Computed values

According to optB88-vdW//r2SCAN+rVV10, the reaction [C2H3O2]* + CoCp(CO)2 → [C2H3O2]Co(C5H5)(CO)* + CO (CoCp(CO)2 = dicarbonyl(cyclopentadienyl)cobalt) at a full inhibitor layer of acetic acid (bound by AcOH + OH* → C2H3O2* + H2O; 3.4 per nm²) on a-SiO<sub>2</sub> (4.1 OH/nm²) (lateral cell area: 1.45 nm²) (remark: not checked against measurements; an unconfirmed saddle; one patch of a glass that a learned potential made; the slab has a lower form) has a transition-state energy referenced to the reactants at infinite separation of 1.09 eV and an activation energy E<sub>a</sub> referenced to the adsorbed state of 1.91 eV.
At the r2SCAN+rVV10 level, the reaction MoCl5 → MoCl4* + Cl* at a full inhibitor layer of butanethiol (bound by BuSH → C4H9S* + ½ H2; 5.0 per nm²), less one molecule per cell, on O-precovered Mo(110) (θ = 0.5 ML, threefold hollows, 2×1 structure) (lateral cell area: 1.82 nm²) (remark: not checked against measurements; an unconfirmed saddle; the reference layer relaxed to a lower form) shows a transition-state energy referenced to the reactants at infinite separation of -1.52 eV.
At the optB88-vdW//r2SCAN+rVV10 level, the reaction O-H* + MoO2Cl2 → O-MoO2Cl* + HCl at a full inhibitor layer of 3-hexyne (bound by hexyne + H* → C6H11*; 2.5 per nm²), less one molecule per cell, on amorphous HfO2 with 6.7 OH per nm² (1.19 nm² cell) (remark: not checked against measurements; from a constrained structure, not a true saddle; one patch of a glass that a learned potential made) shows a transition-state energy referenced to the reactants at infinite separation of -1.02 eV and a ΔE‡ shift of the TS level by the inhibitor (inhibited − uninhibited, best site on each) of -0.06 eV.
At the transition-state theory on rev-vdW-DF2//r2SCAN+rVV10 level, the reaction [C4H12NSi]* + Hf(NMe2)4 → NMe2* + [C4H12NSi]Hf(NMe2)3* (Hf(NMe2)4 = tetrakis(dimethylamido)hafnium) at a full inhibitor layer of (dimethylamino)trimethylsilane (bound by SiMe3(NMe2) → SiC4H12N* + CH3*; 1.1 per nm²) on bare WC(0001) with W termination (at a gas pressure of 10 Pa, in a 0.88 nm² simulation cell) (remark: not checked against measurements; from a constrained structure, not a true saddle; with estimated vibrations) shows a log10(k/s⁻¹) from the adsorbed state at 250 °C of -23.4.
At the transition-state theory on r2SCAN+rVV10 level, the reaction Ru(tmm)(CO)3 → Ru(tmm)(CO)2* + CO (Ru(tmm)(CO)3 = tricarbonyl(trimethylenemethane)ruthenium) at a full inhibitor layer of bis(dimethylamino)dimethylsilane (bound by SiMe2(NMe2)2 + H* → SiC4H12N* + C2H7N; 2.0 per nm²) on amorphous MoO<sub>3</sub> with an OH density of 4.1 nm⁻², as a model of native Mo oxide (at a gas pressure of 10 Pa, in a 1.46 nm² simulation cell) (remark: not checked against measurements; a structure isn't fully relaxed; from a constrained structure, not a true saddle; one patch of a glass that a learned potential made; with estimated vibrations) shows a log10 of the net rate per site in s⁻¹ at 150 °C, ignoring competing reactions of -16.7, a log10 of the net rate per site in s⁻¹ at 250 °C, ignoring competing reactions of -13.4 and a log10 of the net rate per site in s⁻¹ at 350 °C, ignoring competing reactions of -11.2.
According to transition-state theory on optB88-vdW//r2SCAN+rVV10, the reaction Ru(C5H5)(C5H4)* + H2 → RuH(C5H4)* + CpH on wurtzite CoO(0001) with 5.7 bridging OH per nm² (a model of cobalt's native oxide), carrying the product of RuCp2 → C10H9Ru* + H* (by C-H scission, and then H2O leaves to the gas, taking the surface's OH with it) (1.40 nm² cell, gas at 10 Pa) (remark: not checked against measurements; the precursor's own reaction is doubtful; this method nearly closes the oxide's gap) has a log10 of the net rate per site in s⁻¹ at 150 °C, ignoring competing reactions of -22.1, a log10 of the net rate per site in s⁻¹ at 250 °C, ignoring competing reactions of -16.4, a log10 of the net rate per site in s⁻¹ at 350 °C, ignoring competing reactions of -12.6 and a log10 of the net rate per site in s⁻¹ at 450 °C, ignoring competing reactions of -10.0.
According to rev-vdW-DF2//r2SCAN+rVV10, the reaction MoO2Br* + H2 → (MoO2Br·H2)* (with its H-H bond parted) on MoO<sub>2</sub>Br<sub>2</sub>-reacted amorphous WO<sub>3</sub> (4.1 OH/nm², tungsten native-oxide model), i.e. after O-H* + MoO<sub>2</sub>Br<sub>2</sub> → O-MoO<sub>2</sub>Br* + HBr (lateral cell area: 1.46 nm²) (remark: not checked against measurements; a spin crossing wasn't calculated; one patch of a glass that a learned potential made; the path was followed in a higher electronic state) has an activation energy E<sub>a</sub> referenced to the adsorbed state of 1.75 eV and a transition-state energy referenced to the reactants at infinite separation of 1.64 eV.
At the rev-vdW-DF2//r2SCAN+rVV10 level, the reaction Ru(EtCp)2 → Ru(EtCp)* + EtCp* (Ru(EtCp)2 = bis(ethylcyclopentadienyl)ruthenium) on bare (100) face of copper (lateral cell area: 1.01 nm²) (remark: r2SCAN+rVV10 missed its lab check on barriers; crowded by its periodic images) shows an activation energy E<sub>a</sub> referenced to the adsorbed state of 1.91 eV.
At the optB88-vdW//r2SCAN+rVV10 level, the reaction MoO2Br* + H2 → MoHOBr(OH)* on disordered RuO2 layer on Ru(0001), with 3.8 OH per nm² (a model of ruthenium's native oxide), carrying the product of O-H* + MoO2Br2 → O-MoO2Br* + HBr (lateral cell area: 1.57 nm²) (remark: not checked against measurements; its electronic state is in doubt; one patch of a glass that a learned potential made) shows an activation energy E<sub>a</sub> referenced to the adsorbed state of 1.31 eV, a transition-state energy referenced to the reactants at infinite separation of 1.20 eV and an energy change of reaction from isolated reactants to adsorbed products of 0.31 eV.
At the optB88-vdW//r2SCAN+rVV10 level, the reaction [C2H5S]* + Ru(EtCp)2 → EtCp* + [C2H5S]Ru(EtCp) (Ru(EtCp)2 = bis(ethylcyclopentadienyl)ruthenium) at a full inhibitor layer of ethanethiol (bound by EtSH → C2H5S* + ½ H2; 5.0 per nm²), less one molecule per cell, on bare TiN(100) (1.78 nm² cell) (remark: not checked against measurements) shows a reaction energy to the fully separated products, referenced to the separated reactants of 2.57 eV.
At the transition-state theory on optB88-vdW//r2SCAN+rVV10 level, the reaction MoO2(acac)2 → C10H13MoO6* + H* (by C-H scission; MoO2(acac)2 = bis(acetylacetonato)dioxomolybdenum) at a full inhibitor layer of acetylacetone (enol) (bound by Hacac → C5H7O2* + ½ H2; 2.7 per nm²) on bare W(110) (1.48 nm² cell, gas at 10 Pa) (remark: not checked against measurements; with estimated vibrations) shows a log10(k/s⁻¹) from the adsorbed state at 250 °C of -3.9.
According to transition-state theory on r2SCAN+rVV10, the reaction HfCp(NMe2)3 → C11H22HfN3* + H* (by C-H scission; HfCp(NMe2)3 = (cyclopentadienyl)tris(dimethylamido)hafnium) on bare Ir(111) (1.02 nm² cell, gas at 10 Pa) (remark: this method missed its lab check on sticking probabilities; crowded by its periodic images) has a log10 of the backward rate constant (s⁻¹) at 250 °C of 5.3 and a log10 of the reactive uptake coefficient at 250 °C of 0.0.
At the transition-state theory on optB88-vdW//r2SCAN+rVV10 level, the reaction Si-H* + MoCl5 → Si-Cl* + MoHCl4 on Si(100)-(2×1), with one OH and one H on each dimer, and every OH on the same side of the row (1.18 nm² cell, gas at 10 Pa) (remark: r2SCAN+rVV10 missed its lab check on sticking probabilities; a lower path may exist; a lower, reacted state exists; includes a surface proton's move; with estimated vibrations) shows a log10 of the net rate per site in s⁻¹ at 150 °C, ignoring competing reactions of -0.6, a log10 of the net rate per site in s⁻¹ at 250 °C, ignoring competing reactions of 2.3, a log10 of the net rate per site in s⁻¹ at 350 °C, ignoring competing reactions of 2.9 and a log10 of the net rate per site in s⁻¹ at 450 °C, ignoring competing reactions of 2.5.
At the transition-state theory on r2SCAN+rVV10 level, the reaction CH3O3S* + H2O → MeSO3H + OH* at a full inhibitor layer of methanesulfonic acid (bound by MeSO3H → CH3SO3* + ½ H2; 5.7 per nm²) on bare (0001) face of ruthenium (at a gas pressure of 10 Pa, in a 1.57 nm² simulation cell) (remark: this method missed its lab check on layers' densities and losses; the loss may only thin the layer; the reference surface relaxed to a lower form; the top comes before the co-reactant splits) shows a log10 of the net rate per site in s⁻¹ at 150 °C, ignoring competing reactions of -22.2, a log10 of the net rate per site in s⁻¹ at 250 °C, ignoring competing reactions of -17.9, a log10 of the net rate per site in s⁻¹ at 350 °C, ignoring competing reactions of -14.9 and a log10 of the net rate per site in s⁻¹ at 450 °C, ignoring competing reactions of -12.8.
At the transition-state theory on optB88-vdW//r2SCAN+rVV10 (no better than guessing on published processes) level, the initial uptake of tetrakis(tert-butoxo)hafnium with no inhibitor on bare Cu(111) vs. amorphous Al<sub>2</sub>O<sub>3</sub> with 7.2 F per nm² (10 Pa precursor partial pressure) (remark: r2SCAN+rVV10 missed its lab check on sticking probabilities; first steps on ideal surfaces, not a film's selectivity; one patch of a glass that a learned potential made; the slab has a lower form; this approach missed its lab check on selectivity; uptake on fluorinated Al2O3 may be too high) shows a common logarithm of the uptake-rate ratio Cu(111)/fluorinated Al<sub>2</sub>O<sub>3</sub> at 150 °C of -0.5.
According to transition-state theory on rev-vdW-DF2//r2SCAN+rVV10, HfCl4 adsorbed on a full inhibitor layer of (dimethylamino)trimethylsilane (bound by SiMe3(NMe2) → SiMe3(NMe2)*; 0.9 per nm²) on amorphous Al2O3 with 7.2 F per nm² (1.11 nm² cell, gas at 10 Pa) (remark: not checked against measurements; one patch of a glass that a learned potential made; the slab has a lower form; with estimated vibrations) has a log10 of the equilibrium fractional coverage by the intact molecule at 250 °C, ignoring reactions of -3.1.
According to r2SCAN+rVV10, the reaction Ru(C6H6)(chd) → C12H13Ru* + H* (by C-H scission, on the surface's metal atoms; Ru(C6H6)(chd) = (benzene)(1,3-cyclohexadiene)ruthenium) on uncovered cubic TaN(100) in a distorted form (lateral cell area: 1.54 nm²) (remark: a structure isn't fully relaxed; the ideal slab's distortion is peculiar to this cell) has an atoms-in-molecules (AIM) charge of the reacting C atom at the transition state of -0.41 e and an atoms-in-molecules (AIM) charge of the reacting H atom at the transition state of -0.10 e.
According to transition-state theory on rev-vdW-DF2//r2SCAN+rVV10, HfCl4 adsorbed on a full inhibitor layer of aniline (bound by aniline → C6H6N* + H*; 3.6 per nm²) on clean CoSi<sub>2</sub>(111) terminated by a Si-Co-Si trilayer (lateral cell area: 1.10 nm²) (remark: not checked against measurements; with estimated vibrations) has a log10 of the rate coefficient for molecular desorption in s⁻¹ at 150 °C of 12.2.
At the transition-state theory on HSE06-D3(BJ)//r2SCAN+rVV10 level, bis(cyclopentadienyl)dihydridomolybdenum adsorbed on a full inhibitor layer of acetic acid (bound by AcOH + NH2* → C2H3O2* + NH3; 4.3 per nm²), less one molecule per cell, on NH<sub>2</sub>/NH-terminated amorphous Si<sub>3</sub>N<sub>4</sub> (4.3 NH<sub>2</sub>/nm², 4.3 NH/nm²) (at a gas pressure of 10 Pa, in a 1.16 nm² simulation cell) (remark: not checked against measurements; one patch of a glass that a learned potential made; the slab has a lower form; with estimated vibrations) shows a log10 of the equilibrium fractional coverage by the intact molecule at 250 °C, ignoring reactions of -5.1.
At the transition-state theory on ωB97M-V//r2SCAN+rVV10 level, the reaction O-H* + MoO2Cl2 → O-MoO2Cl* + HCl at a full inhibitor layer of butanethiol (bound by BuSH + OH* → C4H9S* + H2O; 3.0 per nm²) on hydroxylated m-ZrO<sub>2</sub>(-111) surface (4.5 bridging OH/nm²) (at a gas pressure of 10 Pa, in a 1.33 nm² simulation cell) (remark: not checked against measurements; from a constrained structure, not a true saddle; the products lie above the transition state; the separated products may be too high; with estimated vibrations) shows a log10 of the net rate per site in s⁻¹ at 250 °C, ignoring competing reactions of 0.0, a log10 of the net rate per site in s⁻¹ at 400 °C, ignoring competing reactions of 2.9 and a log10 of the net rate per site in s⁻¹ at 550 °C, ignoring competing reactions of 3.1.
At the ωB97M-V//r2SCAN+rVV10 level, the reaction O-H* + HfCp(NMe2)3 → O-Hf(NMe2)3* + CpH (HfCp(NMe2)3 = (cyclopentadienyl)tris(dimethylamido)hafnium) on 4H-SiC(0001) with 1 ML of OH (one atop each surface Si) (lateral cell area: 0.98 nm²) (remark: r2SCAN+rVV10 missed its lab check on barriers; on the hexagonally stacked one of this polytype's two terraces; the saddle may be that of another motion) shows an activation energy E<sub>a</sub> referenced to the adsorbed state of 2.14 eV and a transition-state energy referenced to the reactants at infinite separation of 1.25 eV.
According to optB88-vdW//r2SCAN+rVV10, the reaction Ru(tmm)(CO)3 → C7H5O3Ru* + H* (by C-H scission; Ru(tmm)(CO)3 = tricarbonyl(trimethylenemethane)ruthenium) at a full inhibitor layer of 3-hexyne (bound by hexyne → C6H9* + ½ H2; 3.0 per nm²) on bare (111) face of platinum (lateral cell area: 1.67 nm²) (remark: not checked against measurements; an unconfirmed saddle) has a transition-state energy referenced to the reactants at infinite separation of 2.20 eV, an activation energy E<sub>a</sub> referenced to the adsorbed state of 2.98 eV and a ΔE‡ shift of the TS level by the inhibitor (inhibited − uninhibited, best site on each) of 4.41 eV.
At the transition-state theory on optB88-vdW//r2SCAN+rVV10 level, the reaction Ru(tmm)(CO)3 → C7H5O3Ru* + H* (by C-H scission; Ru(tmm)(CO)3 = tricarbonyl(trimethylenemethane)ruthenium) at a full inhibitor layer of butylphosphonic acid (bound by BuPO3H2 → PC4H10O3* + ½ H2; 5.4 per nm²), less one molecule per cell, on bare (0001) face of cobalt (at a gas pressure of 10 Pa, in a 1.47 nm² simulation cell) (remark: not checked against measurements; an unconfirmed saddle; the inhibitors move aside, over an unknown barrier; the top may be a constrained point on the way into the layer; with estimated vibrations) shows an Arrhenius parameter E<sub>a</sub> for the rate constant from the adsorbed state at 250 °C of 2.37 eV, a log10(k/s⁻¹) from the adsorbed state at 250 °C of -10.6, a log10 of the backward rate constant (s⁻¹) at 250 °C of 12.9 and a log10 of the reactive uptake coefficient at 250 °C of -21.2.
At the transition-state theory on rev-vdW-DF2//r2SCAN+rVV10 level, MoO2Cl2 adsorbed on a full inhibitor layer of butylphosphonic acid (bound by BuPO3H2 → PC4H10O3* + H*; 3.8 per nm²), less one molecule per cell, on bare C54-phase TiSi<sub>2</sub>(001) (at a gas pressure of 10 Pa, in a 1.57 nm² simulation cell) (remark: not checked against measurements; the slab has a lower form; with estimated vibrations) shows a log10 of the equilibrium fractional coverage by the intact molecule at 400 °C, ignoring reactions of -4.7.